Compound, Space group, Theory, Result
K5AsS4Br2, "Amm2, orthorhombic", r²SCAN+rVV10, calculated band gap E_g 2.54 eV
Mn2Te2S, "R-3m, rhombohedral", r²SCAN+rVV10, absolute local spin moment on Mn including SOC 4.02 μB; absolute local spin moment on Te including SOC 0.18 μB; total spin magnetization with SOC 8.04 μB per formula unit